Simulation summary

[r2SCAN meta-GGA] Ca2Rh3ZnGa4 in P-4m2: imaginary part of the interband dielectric function at 3 eV = 9.0, imaginary part of the interband dielectric function at 5 eV = 4.8
[r2SCAN meta-GGA] SrPdPtIn in R3m: imaginary part of the interband dielectric function at 0.5 eV = 71, imaginary part of the interband dielectric function at 0.75 eV = 39, imaginary part of the interband dielectric function at 1 eV = 16, imaginary part of the interband dielectric function at 1.25 eV = 8.7, imaginary part of the interband dielectric function at 1.5 eV = 6.2, imaginary part of the interband dielectric function at 2 eV = 7.3
[r2SCAN meta-GGA] Sc4RhPt2Zn in R-3m: imaginary part of the interband dielectric function at 0.5 eV = 92, imaginary part of the interband dielectric function at 0.75 eV = 54, imaginary part of the interband dielectric function at 1 eV = 30, imaginary part of the interband dielectric function at 1.25 eV = 17, imaginary part of the interband dielectric function at 1.5 eV = 10, imaginary part of the interband dielectric function at 2 eV = 7.3
[r2SCAN meta-GGA] NbIrP in P-62m: imaginary part of the interband dielectric function at 3 eV = 19, imaginary part of the interband dielectric function at 5 eV = 12
[r2SCAN meta-GGA] Sc5MgIr6 in Immm: imaginary part of the interband dielectric function at 3 eV = 7.0, imaginary part of the interband dielectric function at 5 eV = 18
[r2SCAN meta-GGA] Zr2Cd in I4/mmm: imaginary part of the interband dielectric function at 0.5 eV = 56, imaginary part of the interband dielectric function at 0.75 eV = 49, imaginary part of the interband dielectric function at 1 eV = 34, imaginary part of the interband dielectric function at 1.25 eV = 32, imaginary part of the interband dielectric function at 1.5 eV = 29, imaginary part of the interband dielectric function at 2 eV = 21
[r2SCAN meta-GGA] Mg2IrIn3 in P63/mmc: imaginary part of the interband dielectric function at 0.5 eV = 80, imaginary part of the interband dielectric function at 0.75 eV = 39, imaginary part of the interband dielectric function at 1 eV = 26, imaginary part of the interband dielectric function at 1.25 eV = 20, imaginary part of the interband dielectric function at 1.5 eV = 23, imaginary part of the interband dielectric function at 2 eV = 22
[r2SCAN meta-GGA] Sr2Pd6P3 in P-62m: imaginary part of the interband dielectric function at 3 eV = 12, imaginary part of the interband dielectric function at 5 eV = 4.6
[r2SCAN meta-GGA] B19 Mg0.5Cd0.5: imaginary part of the interband dielectric function at 0.5 eV = 56, imaginary part of the interband dielectric function at 0.75 eV = 53, imaginary part of the interband dielectric function at 1 eV = 88, imaginary part of the interband dielectric function at 1.25 eV = 71, imaginary part of the interband dielectric function at 1.5 eV = 51, imaginary part of the interband dielectric function at 2 eV = 22
[r2SCAN meta-GGA] AuSc3N2 in P63/mmc: imaginary part of the interband dielectric function at 3 eV = 4.0, imaginary part of the interband dielectric function at 5 eV = 6.7
[r2SCAN meta-GGA] Hf4NiSi in I422: imaginary part of the interband dielectric function at 0.5 eV = 78, imaginary part of the interband dielectric function at 0.75 eV = 67, imaginary part of the interband dielectric function at 1 eV = 47, imaginary part of the interband dielectric function at 1.25 eV = 38, imaginary part of the interband dielectric function at 1.5 eV = 31, imaginary part of the interband dielectric function at 2 eV = 15
[r2SCAN meta-GGA] AgAuGa in P-6m2: imaginary part of the interband dielectric function at 3 eV = 9.1, imaginary part of the interband dielectric function at 5 eV = 4.0